Calculated properties

Within RPBE on r²SCAN+rVV10 geometries, a shorted capacitor of polar (Pca21) Hf0.5Zr0.5O2 (001) between Ti-ended TiN(111) electrodes (8 cation planes thick, ordered alloy, rock-salt TiN strained to fit the film, abrupt single-domain model, polarization counted from cubic fluorite, with 1/2 O added for each outermost cation at its top interface) (remark: not checked against measurements; electrons in the film probably pin an interface's barrier; such voltages were far off in lab checks, mostly with the wrong sign) is found to have a built-in voltage (top electron barrier minus bottom, at zero displacement field) of 0.02 V.
Within PBEsol on r²SCAN+rVV10 geometries, a short-circuited CoSi2(001)/Hf0.5Zr0.5O2(001)/CoSi2(001) capacitor with a ferroelectric Pca2_1 film and Si-terminated electrodes (8 cation planes thick, ordered alloy, fluorite-type CoSi2 strained to fit the film, abrupt single-domain model, polarization counted from cubic fluorite, with 1/2 O removed and 1/2 N added for each outermost cation at its top interface) (remark: not checked against measurements; the electrode is strained by up to 5.1%; such voltages were far off in lab checks, mostly with the wrong sign) is found to have a built-in voltage (top electron barrier minus bottom, at zero displacement field) of 0.19 V.
a shorted capacitor of polar (Pca21) ZrO2 (001) between W(110) electrodes (8 cation planes thick, bcc W strained to fit the film, abrupt single-domain model, polarization counted from cubic fluorite, with 1 O added for each outermost cation at its top interface) was studied in RPBE on r²SCAN+rVV10 geometries (remark: not checked against measurements; such voltages were far off in lab checks, mostly with the wrong sign), where its built-in voltage (top electron barrier minus bottom, at zero displacement field) equals -0.14 V.
a w-Al0.67Sc0.33N(0001) capacitor (Mo(110) electrodes, shorted, V = 0) (8 cation planes thick, ordered alloy with zigzag chains of the rarer cation, bcc Mo strained to fit the film, single domain, with 1/3 O added for each outermost cation at its top interface) was studied in RPBE on r²SCAN+rVV10 geometries (remark: not checked against measurements; an interface reacted; such voltages were far off in lab checks, mostly with the wrong sign), where its built-in voltage (top electron barrier minus bottom, at zero displacement field) equals 0.13 V.